First-principles data

Formula  System  Method  Remark  Largest harmonic wavenumber of the hydrogen vibrations [cm-1]  Bader charge on H [e]
hydrogen–vacancy complex (one H in V_O) in amorphous InGaZnO₄ quenched at a rate of 270 K ps⁻¹  charge +1, with H bonded to Zn at 1.66 Å, Zn at 1.76 Å, and 2.79 Å from the nearest O  DFT (r2SCAN)  a learned potential made the glass; this method's wavenumbers just missed their lab check  1439  -0.45